Within r²SCAN, AuGaO2 in P63/mmc (at 300 K) is found to have an a-axis lattice thermal conductivity of 21 W/mK, a κL,b of 21 W/mK and a κ_lat (c axis) of 31 W/mK. chalcopyrite cadmium tin phosphide (at a temperature of 600 K) was studied in r2SCAN+rVV10, where its phonon thermal conductivity equals 7.0 W/mK, its isotopically pure κph equals 7.1 W/mK, its κL at 100 nm grain size equals 3.3 W/mK, its lattice component of thermal diffusivity equals 4.4 mm²/s, its heat capacity at constant volume (Cv) equals 1.60 MJ/(m³ K) and its heat-capacity-weighted relative anharmonic linewidth (% of phonon frequency) equals 1.3. Nb3Sb2Te5 in I-43m, no. 217 (at a temperature of 300 K) was studied in r²SCAN, where its phonon thermal conductivity equals 10 W/mK, its isotopically pure κph equals 10 W/mK, its κL at 100 nm grain size equals 4.7 W/mK, its lattice component of thermal diffusivity equals 6.1 mm²/s, its heat capacity at constant volume (Cv) equals 1.63 MJ/(m³ K) and its heat-capacity-weighted relative anharmonic linewidth (% of phonon frequency) equals 0.46. Within r²SCAN, LiGeBO4 in I-4, no. 82 (at a temperature of 600 K) is found to have an a-axis lattice thermal conductivity of 9.3 W/mK, a κL,b of 9.3 W/mK and a κ_lat (c axis) of 9.2 W/mK.